Within PBEsol+DMFT, vanadium at the Cd position in chalcopyrite CdGeP2 (#122) (dopant: V, 25%) is found to have a largest lasting moment of a d shell in the paramagnet of 2.835 μB and a largest instantaneous moment of a d shell of 3.079 μB.

the (11-20) ordered Hf2CSi0.5Ge0.5 surface (#187) (6.5 Å thick layer) was studied in HSE03 (remark: doubtful: it includes the strain energy of another functional's geometry), where its surface energy equals 2.29 J/m2.

A neutral missing Bi atom in Pt2BiSb (#187) (cell size N_atoms = 32) was studied in LDA, where its density of states within about 0.4 eV of the Fermi level equals 0.517 states/eV per atom.

Within r²SCAN+rVV10, NbCoAl5 (#123) is found to have a density of states within about 0.4 eV of the Fermi level of 0.449 states/eV per atom.

Within HSE06, the (110) FeCr2Se4 surface (#12) (13.6 Å thick layer) is found to have a largest spin moment on one atom of 3.368 μB.

Si at the Ga position in Sc5Ga2Te (#69) (site fraction 1/8) was studied in r2SCAN, where its substitution energy equals -0.43 eV.

ScTaO4 (Pmn21) was studied in PBEsol, where its volume equals 19.3 Å³/atom.

Within MACE-MPA-0 (machine-learned potential), MgScPd5Pt (#24) is found to have a volume of 16.1 Å³/atom.